First-principles data

| Formula | Space group | System | Functional | Remark | Result |
|---|---|---|---|---|---|
| Pb3SnO6 | R-3 | at 1.5 GPa | HSE06 hybrid DFT | - | calculated VBM–CBM gap 1.81 eV |
| Ga3PAsSb | #20 | - | DFT (PBEsol) | - | polycrystalline longitudinal elastic wave velocity vl 4.861 km/s; aggregate shear-wave velocity VS 2.833 km/s; Debye characteristic temperature from elastic data 326.7 K |
| In6Cu3Hf2La | #12 | - | MACE-MPA-0 (machine-learned potential) | - | atomic volume 21.1 Å^3/atom |
| CoZn2MnSe4 | #111 | uniaxial strain ε = +1.5% along [001] | MACE-MPA-0 (machine-learned potential) | doubtful: it relaxed to a cell whose proportions differ from the given one's by over 8%; without LO-TO splitting | ω_max(Γ) 199 cm⁻¹ |
| Mg2NF | I41/amd | - | r2SCAN meta-GGA | - | lowest optical phonon frequency at Γ (imaginary shown as negative) 116.8 cm⁻¹; mean κ_lat (T = 300 K) 16.96 W/(m K); κph(300 K) perpendicular to the c axis 19.19 W/(m K); c-axis lattice thermal conductivity at room temperature 12.49 W/(m K); isotopically pure lattice thermal conductivity κ_pure at room temperature, averaged over x, y and z 17.32 W/(m K) |
| CdAs2PbO6 | R3 | - | DFT (PBEsol) | - | atomic volume 16.4 Å^3/atom |
| TiSi3C4 | P3m1 | +2.4% uniaxial strain along [0001] | r2SCAN meta-GGA | without LO-TO splitting | ω_max(Γ) 839 cm⁻¹ |
| ordered Sc0.6In0.2Ga0.2N | #44 | - | DFT-LDA | doubtful | orientationally averaged effective hole mass (harmonic average) 0.443 m₀ |